Calculated properties

| compound | space group | system | functional | remark | result |
|---|---|---|---|---|---|
| monoclinic HfO2 | P21/c | Si on Hf's site next to Y on Hf's site, charge 0, spin 1/2, about C1 symmetry, nucleus: Hf with 7 O at 2.01 to 2.27 Å, 2.12 Å from the atom with the most spin | DD-PBE0 on HSE06 geometries | a lower, rearranged state exists; the isotropic part lacks core polarization | isotropic ¹⁷⁷Hf hyperfine coupling a -21.2 MHz; axial ¹⁷⁷Hf hyperfine coupling b (A∥ = a + 2b) 0.78 MHz |
| Ir | Fm-3m | cleavage along a (111) plane doped with Ru at Ir sites, ruthenium sheet concentration 3.91/nm², equivalent to 1 in every 4 primitive planar cells, neutral supercell, split at an interlayer distance of 2.22 Å | DFT-r2SCAN | may be of another magnetic state | traction (at a rigid opening of 0.25 Å) 38.0 GPa; traction (at a rigid opening of 0.45 Å) 43.6 GPa; traction (at a rigid opening of 0.65 Å) 39.9 GPa; traction (at a rigid opening of 0.9 Å) 31.3 GPa; traction (at a rigid opening of 1.4 Å) 15.8 GPa; traction (at a rigid opening of 2.2 Å) 4.44 GPa |
| bare Cu2O(111) | - | surface Cu atom (bonded to 2 H and O, and to B of the adsorbate; 0.5 Å below the adsorbate-free surface's top heavy atom) beside reacted B2H6 (rearranged), coverage 0.81 per nm² | r2SCAN ΔSCF on r2SCAN+rVV10 geometries | its lab check passed, but had no case like this; another termination may be more stable; the surface is metastable, as it has a lower form; includes a rearrangement of the slab; other products may be lower; less sure for a transition metal in a compound | core-level Cu 2p3/2 binding-energy shift (relative to the substrate's own line) 0.49 eV; initial-state part of the Cu 2p3/2 shift (relative to the substrate's own line) -0.12 eV; final-state (screening) part of the Cu 2p3/2 shift (relative to the substrate's own line) 0.61 eV |
| In-Ga-Zn oxide (amorphous, 1:1:2 metal atomic ratio) | - | O atom (bonded to 2 In and 1 Zn; to 2 In and 2 Zn without the defect; 3.76 Å from the defect) at interstitial H (charge +1; as a hydroxyl; nearest metals Zn at 2.3 Å, Zn at 2.4 Å, Ga at 2.8 Å, Zn at 3.1 Å and Ga at 3.2 Å) | DFT-r2SCAN | not checked against measurements; a learned potential made the glass; without the cell's charged background, about 0.2 eV higher per unit of positive charge; with the core hole its sign may differ | initial-state O 1s binding-energy shift (relative to its element's mean in the defect-free film) -0.16 eV; initial-state O 1s binding-energy shift (relative to the same atom without the defect) 0.01 eV |
| gaseous SiCl3(NH2) | - | name: aminotrichlorosilane | binary-encounter-Bethe (BEB) theory on Hartree-Fock orbitals with an ωB97M-V threshold | this method missed its lab check | peak total electron-impact ionization cross section 13.8 Å² |
| 2H-MoSe₂ | - | molybdenum-site gadolinium (Gd_Mo) | r2SCAN+rVV10 with HSE06 band edges | this method missed its lab check | highest stable charge 0.00 e |
| 3C-GaP | - | gallium-site platinum (Pt_Ga) | DFT-r2SCAN | - | distance from the Pt atom to its nearest neighbour, P (charge +1) 2.30 Å; displacement of the Pt atom from the lattice site (charge +1) 0.16 Å; distance from the Pt atom to its nearest neighbour, P (charge 0) 2.32 Å; displacement of the Pt atom from the lattice site (charge 0) 0.13 Å; distance from the Pt atom to its nearest neighbour, P (charge -2) 2.31 Å; displacement of the Pt atom from the lattice site (charge -2) 0.07 Å |
| clean InAs(110) | - | reaction Sb2(g) → Sb2* (adsorption of a growth species), 1.57 nm² cell | HSE06-D3(BJ)//r2SCAN+rVV10 | not checked against measurements | adsorption energy (negative if bound) -2.14 eV |
| Y₂O₃ in the amorphous state | - | one He atom, site of lowest insertion energy in one supercell, nearest atom of the unperturbed glass 2.25 Å from its center, tightest contact He–Y 2.32 Å | rev-vdW-DF2 on r2SCAN+rVV10 geometries | not checked against measurements; a learned potential made the glass | solution energy (from the free gas, negative if bound) 0.45 eV |
| gaseous TaO(OH)(OtBu)2 | - | name: bis(tert-butoxo)(hydroxo)oxotantalum | r2SCAN-D4//ωB97X-D3(BJ) | not checked against measurements; the ion is at best metastable | adiabatic electron affinity (the anion is in loosely held pieces) 0.21 eV; anion vertical detachment energy (the anion is in loosely held pieces) 3.48 eV |
| AlN(10-10), with one NH2 on each top Al and one H on each top N | - | reaction N-H* + ZrCl4 → N-ZrCl3* + HCl (first ligand exchange), 0.93 nm² cell | RPBE//r2SCAN+rVV10 | r2SCAN+rVV10 missed its lab check on barriers; other bonds change too | activation barrier (largest rise from a minimum to a saddle) 0.52 eV; transition-state energy (relative to the separated reactants) 0.16 eV; reverse barrier (largest rise from a minimum to a saddle) 0.55 eV; overall barrier (largest rise from any state to a later one, desorption included) 0.94 eV |
| amorphous gallium zinc oxide with an atomic Ga:Zn ratio of 2:1 | - | O atom (bonded to 2 Ga and 1 Zn; 3.60 Å from the defect) at an O vacancy (charge +2; the missing O was bonded to 2 Ga and 1 Zn; nearest metals Zn at 2.2 Å, Ga at 2.9 Å, Ga at 3.4 Å, Ga at 3.4 Å and Zn at 3.4 Å) | DFT-r2SCAN | not checked against measurements; a learned potential made the glass; includes a lasting rearrangement of the glass; without the cell's charged background, about 0.2 eV higher per unit of positive charge; with the core hole its sign may differ | initial-state O 1s binding-energy shift (relative to its element's mean in the defect-free film) 0.16 eV; initial-state O 1s binding-energy shift (relative to the same atom without the defect) -0.19 eV |
| zinc blende Si₀.₅Ge₀.₅ | - | silicon-site palladium (Pd_Si), atomically ordered alloy, Q = -1, spin state S = 1/2, point symmetry ≈ C1 | DFT-HSE06 | not the lowest state that a search found; the ground state is unsure; sensitive to the k-mesh | net spin on all the Ge atoms 0.50 electrons; net spin on all the Pd atoms 0.23 electrons; net spin on all the Si atoms 0.27 electrons |
| amorphous SiOCN with 11 at.% H (Si₄₀O₄₀N₁₈C₁₀H₁₄ model) | - | reaction Si-C + HBr → Si-Br + H-C of one molecule with one Si-C bond, at one 1.98 Å bond picked for a low transition state and for a low product, with the attacked Si bonded to 2 O, 1 N and 1 C, and the leaving C to 2 H and 2 Si at angles of 97°, 109° and 140° to the bond, in the product | r2SCAN+rVV10 | the glass is a bond-switching model | Bader charge of the attacked Si 3.10 e; Bader charge of the leaving C -0.79 e; Bader charge of the molecule's Br -0.69 e; Bader charge of the transferred H 0.05 e |
| the aqueous cleavage of the W-O bond of WO2(OH)-OWO2OH (a cluster model of WO3) by OH⁻ | - | 6 further explicit waters, etchant at 1 mol/L, hydrolysis | ωB97M-V/C-PCM//B3LYP-D4 | this method missed its lab check; the change with temperature is unreliable; the metal has fewer neighbors than in many solids, so may react far more easily than its film; the metal may hold too few waters; ωB97M-V's barriers on metals are below measured ones; forms with a further bridge, which can be much lower, were left out | log10 of the Eyring rate per bond in s⁻¹ (80 °C, 1 mol/L of etchant) 7.5 |
| Si_i near the SiO₂/Si₃N₄ interface | - | 6.6 Å into amorphous Si₃N₄ from interface 2, bonded to 4 N at charge +4 and to 1 H + 2 N + 1 Si at charge -2 | HISS | one site in one model; includes a wider rearrangement of the stack; its rebonding leaves an atom further out short of a bond; the defect moves or rebonds away from this site; not converged with the cell's size; the same calculation in HSE06 missed its lab check | effective correlation energy U (charge +3) -0.77 eV |
| Al2O3 on GaN(0001) | - | Ga atom (bonded to 3 N at 1.91 to 1.93 Å and 1 O at 1.99 Å; 3.9 Å from the defect's centre; 0.9 Å into the GaN from the interface at the Ga face (0001) of GaN) at an O vacancy with added H (charge +3; 2.7 Å into the amorphous Al2O3 from the interface at the Ga face (0001) of GaN) in a stack | HSE06 ΔSCF | atoms' shifts narrowly missed their lab check; one small model of the interface; the glass has partly ordered; includes a wider rearrangement of the stack; atoms move off their sites; the passivant doesn't stay bonded at the defect | core-level Ga 2p binding-energy shift (relative to the same atom without the defect) 1.21 eV |
| In-Ga-Zn oxide (amorphous, 1:4:1 metal atomic ratio) | - | O atom (bonded to 1 In and 2 Ga; 2.53 Å from the defect) at an O vacancy holding two H (charge 0; as two H on metals; the missing O was bonded to 1 In, 1 Ga and 2 Zn; nearest metals Zn at 1.9 Å, Zn at 2.0 Å, In at 2.2 Å, Ga at 2.3 Å and Ga at 3.6 Å) | DFT-r2SCAN | such values missed their lab check; a learned potential made the glass; includes a lasting rearrangement of the glass | quadrupole coupling C_Q of ¹⁷O 4.81 MHz; field-gradient asymmetry η 0.19 |
| one Mn adatom on TiN(111) fully covered with NH at the bulk-continuation N sites | - | - | r2SCAN+rVV10 | this method missed its lab check on barriers; functionals disagree on its spin; an idealized termination | hopping diffusion barrier in the easiest direction 0.568 eV |
| 4H-SiC | P63mc | Al on Si's site next to O on C's site, 4H polytype, charge 0, spin 1/2, on the hexagonal site of C and the quasi-cubic site of Si, about C1 symmetry, nucleus: O with 2 Si at 1.77 to 1.78 Å and 1 Al at 1.94 Å, part of the defect, 2.58 Å from the atom with the most spin | DFT-HSE06 | - | net p spin on the atom (in its PAW sphere) 0.042 electrons |
| interstitial H in the GeO₂/Ge(110) interface region | - | 0.9 Å into the amorphous GeO2 from interface 2, bonded to 1 O at charge +1, bonded to 1 O at charge -1, Fermi level at the VBM of Ge, against H2 molecules | HISS | one site in one model; includes a wider rearrangement of the stack; the H stays a proton, with its electrons on the stack's own atoms; not checked against measurements | formation energy (charge -1) 1.18 eV |
| direct dissociation of CN* to adsorbed C and adsorbed N over Rh(100) | - | - | harmonic transition-state theory on RPBE//rev-vdW-DF2 | - | log10 of the forward rate constant in s⁻¹ (200 °C) -5.2; log10 of the forward rate constant in s⁻¹ (300 °C) -2.1; log10 of the forward rate constant in s⁻¹ (400 °C) 0.1; log10 of the backward rate constant in s⁻¹ (300 °C, per site at unit coverages) -6.1 |
| C₂H₂ fragmentation from the adsorbed state to give 2 CH* on Si-terminated, (210)-oriented HfSi (cell edges b < c < a) | - | - | RPBE//rev-vdW-DF2 | - | activation barrier from the adsorbed reactant 1.29 eV; energy of the transition state relative to the gas-phase reactant -0.33 eV |
| bare Au(111) | - | ordered monolayer of the amine C12H27N (R-NH2 → RNH2*, R = dodecyl), 3.92 molecules per nm², 2 per cell | r2SCAN+rVV10 on rev-vdW-DF2 geometries | not checked against measurements; without the herringbone reconstruction | reaction energy per molecule (from the uncoated surface and the gas, negative if favourable) -1.60 eV; work function of the uncoated surface 5.30 eV |
| reaction of H₂SO₅ with SiH(OH)-Si in aqueous solution (Si-Si bond oxidation, (100)-like edge of a Si10 cage cluster capped with H) | - | stepwise oxidation by 1 molar preassociated etchant with 3 added explicit waters | LC-ωPBE-D3(BJ)/SMD//B3LYP-D4 | this method missed its lab check; the change with temperature is unreliable | log10 of the Eyring rate per bond in s⁻¹ (80 °C, 1 mol/L of preassociated etchant) -6.1; log10 of the Eyring rate per bond in s⁻¹ (130 °C, 1 mol/L of preassociated etchant) -5.0 |
| In-Ga-Zn oxide (amorphous, 2:1:3 metal atomic ratio) | - | O atom (bonded to 1 In and 3 Zn; 2.49 Å from the defect) at an O vacancy holding two H (charge 0; as two H on metals; the missing O was bonded to 3 In and 1 Zn; nearest metals In at 2.0 Å, Zn at 2.3 Å, In at 2.5 Å, In at 2.5 Å and Zn at 2.6 Å) | LAK on r2SCAN geometries | such values missed their lab check; a learned potential made the glass | quadrupole coupling C_Q of ¹⁷O -2.83 MHz |
| aqueous conversion of [Cd(C3H4N2)2(H2O)4]²⁺ (octahedral, singlet, ligand bound by 2 ring N, protonated at ring N ×2) to [Cd(C3H4N2)2(H2O)3]²⁺ (trigonal bipyramidal, singlet, ligand bound by 2 ring N, protonated at ring N ×2) | - | balanced by liquid water; ligand, in any protonation state: imidazole | LC-ωPBE-D3(BJ)/SMD//B3LYP-D4 with no outer waters | not checked against measurements | standard Gibbs energy change at 25 °C 0.8 kJ/mol |
| intermediate in the aqueous cleavage of the Si-Si bond of SiH(SiH3)2-SiH3 (a cluster model of silicon) by F⁻ | - | no further explicit waters, etchant at 1 mol/L, associative path; at this point: adduct | B3LYP-D4/C-PCM | - | Si-Si distance (bond to the leaving group) 2.341 Å; Si-F distance (new bond) 1.794 Å; angle between the new bond and the bond to the leaving group 95 degrees |
| In-Ga-Zn oxide (amorphous, 4:2:3 metal atomic ratio) | - | O atom (bonded to 2 In and 1 Ga; to 2 In, 1 Ga and 1 Zn without the defect; 2.71 Å from the defect) at interstitial H (charge -1; as H on metal; nearest metals Zn at 1.6 Å, In at 2.0 Å, Zn at 2.7 Å, Zn at 2.8 Å and Zn at 3.1 Å) | LAK on r2SCAN geometries | such values missed their lab check; a learned potential made the glass; usually not the lowest form at this charge; includes a lasting rearrangement of the glass; the sign means little, as η is near 1 | quadrupole coupling C_Q of ¹⁷O -3.63 MHz |
| amorphous In-Ga-Zn oxide (In:Ga:Zn = 3:1:1) | - | O atom (bonded to 3 In and 1 Zn; 2.57 Å from the defect) at an O vacancy holding one H (charge -1; as H on metal; the missing O was bonded to 2 In and 2 Zn; nearest metals Zn at 1.8 Å, Zn at 1.9 Å, In at 2.1 Å, In at 2.6 Å and Zn at 3.7 Å) | HSE06 on r2SCAN geometries | such values missed their lab check; a learned potential made the glass; it may ionize in a larger cell; metals trap two of the electrons, and in HSE06 such forms are almost never as stable as charge +1 | quadrupole coupling C_Q of ¹⁷O 2.24 MHz |
| gas-phase dissociative electron attachment e⁻ + TeCl(NHtBu) → Te(NHtBu)⁻ + Cl | - | - | PBE0-D3(BJ)//ωB97X-D3(BJ) | not checked against measurements | thermochemical threshold energy at 0 K 1.28 eV |
| CNb | Fm-3m | vacancy-mediated migration of platinum, on the Nb sublattice, in a pair with one Nb vacancy | optB86b-vdW on r2SCAN geometries | the same calculation in r2SCAN missed its lab check | activation energy of diffusion at a fixed vacancy concentration 3.53 eV |